Crystal; Space group; Case; Functional; Remark; Result
monoclinic HfO2; P21/c; La on Hf's site, net spin 3 μB at charge +2 and 2 μB at charge +1; HISS; "the same atoms are lower as another defect; the host also self-traps holes; such values missed their lab check"; vertical photoionization energy for hole emission from charge state +2 2.23 eV
wurtzite AlN; P63mc; H(i), total magnetic moment 0 μB for q = +1 and 1 μB for q = 0, metastable configuration at q = 0; HISS; "one charge is never the lowest (negative U); such values missed their lab check"; "vertical photoionization energy for electron emission from charge state 0 2.93 eV; vertical emission energy for recombination of a valence band hole with the defect in charge state 0 3.69 eV"
wurtzite GaN; -; (Sn(Ga)–V(N)) defect complex, spin magnetic moments of 0 and 1 μB in charge states +2 and +1, respectively; HSE06; such energies were too low in their lab check; "vertical photoionization energy for electron emission from charge state +1 1.46 eV; vertical emission energy for recombination of a valence band hole with the defect in charge state +1 1.75 eV"
InGaZnO4; P2/m; (Sn(Ga)–V(O)) defect complex, ordered-cation cell, O site, neighbours 1 Ga + 3 In, d_avg = 2.15 Å, M = 0 μB (q = +3), M = 1 μB (q = +2), metastable at q = +2; DD-r2SCAN; "one charge is never the lowest (negative U); the pair isn't bound at some charges; such values missed their lab check"; "vertical photoionization energy for electron emission from charge state +2 3.53 eV; vertical emission energy for recombination of a valence band hole with the defect in charge state +2 0.55 eV"
α-quartz SiO2; -; O(i), spin magnetic moments of 0 and 1 μB in charge states 0 and -1, respectively; DD-r2SCAN; "a lower electronic state was found; such values missed their lab check"; "vertical photoionization energy for electron emission from charge state -1 8.94 eV; vertical emission energy for recombination of a valence band hole with the defect in charge state -1 1.64 eV"
beta-Si3N4; -; S(N), N site with Si coordination number 3 and average bond distance 1.73 Å, supercell moment 0 μB for charge +1, 1 μB for charge 0; HSE06; "one charge is never the lowest (negative U); such energies were too low in their lab check"; "vertical photoionization energy for electron emission from charge state 0 4.31 eV; vertical emission energy for recombination of a valence band hole with the defect in charge state 0 1.46 eV"
alpha-Al2O3; -; Br(O), spin magnetic moments of 0 and 1 μB in charge states +1 and 0, respectively; HISS; "one charge is never the lowest (negative U); such values missed their lab check"; "vertical photoionization energy for electron emission from charge state 0 3.97 eV; vertical emission energy for recombination of a valence band hole with the defect in charge state 0 5.48 eV"
diamond cubic Si; -; Pd(Si), spin magnetic moments of 0 and 1 μB in charge states 0 and -1, respectively; r2SCAN; "the spin is unsure; such energies were too low in their lab check"; "vertical photoionization energy for electron emission from charge state -1 0.22 eV; vertical emission energy for recombination of a valence band hole with the defect in charge state -1 0.55 eV"